{"formula": "monoclinic ZrO₂", "sg": "No. 14", "case": "chlorine-tantalum pair (ClO–TaZr), charge -1, spin 1/2, on the O site with 3 Zr at a mean 2.09 Å, about C1 symmetry, nucleus: Zr with 7 O at 2.07 to 2.30 Å, 3.39 Å from the atom with the most spin", "xc": "DFT-HSE06", "remark": "not checked against measurements; this charge is never the stable one", "⁹¹Zr nuclear quadrupole coupling constant (NQCC) [MHz]": -23.6, "η": 0.80}